First-principles data

hexagonal Zr3O (space group P6_322, No. 182), Mo on the Zr site (Mo(Zr)), substituted fraction x = 1/18 by DFT-HSE06 => near-Fermi-level density of states (DOS, window half-width ≈ 0.4 eV) 0.465 states/eV per atom
Ta5W4Zn, (101) slab, t_film ≈ 13 Å, surface ∥ parent {510}_cubic, outermost Ta → Hf by HISS => near-Fermi-level density of states (DOS, window half-width ≈ 0.2 eV) 0.535 states/eV per atom
In2Si2O7 (space group Fd-3m), Li substituting for Si, 1 in 8 by DFT-r2SCAN => total magnetic moment per cell 3 μB, maximum site-projected spin moment 0.260 μB
tetragonal Sr2MnGe2O7 (space group P-42_1m, No. 113), neutral O vacancy (V(O)) (site 1 of 3), supercell of 48 atoms by DFT-r2SCAN => total magnetic moment per cell 20 μB, maximum site-projected spin moment 4.199 μB